DFT results

According to DFT-r2SCAN, Li$_3$C$_{12}$Te (P$\bar{3}$m1, No. 164) has a density of 2.54 g/cm³, an energy above competing phases of 46 meV/atom, a cohesive energy of 6.34 eV/atom and a states at Fermi level of 0.14 per eV per atom. At the r2SCAN+rVV10 level, Ca$_2$(O$_2$)F$_2$ (C2/m, No. 12) shows a volume of 13 Å³ per atom.